| Compound | Method | Remark | Em(Cu_Ru–V_Ru) along [1-100] [eV] | Em(Cu_Ru–V_Ru) along [11-2-6] [eV] |
|---|---|---|---|---|
| Cu grain-boundary diffusion in the (11-21)[1-100] symmetric tilt GB of HCP Ru | RPBE | the same calculation in r2SCAN missed its lab check | 1.27 | 1.27 |